Within DFT-HSE06, Sn5Si7 (space group Cm) (under an applied pressure of 1.5 GPa) is found to have a V/N of 27 A^3/atom. CuGaSTe (space group I2_12_12_1) was studied in r2SCAN+D3(BJ)-ATM, where its V/N equals 22 A^3/atom.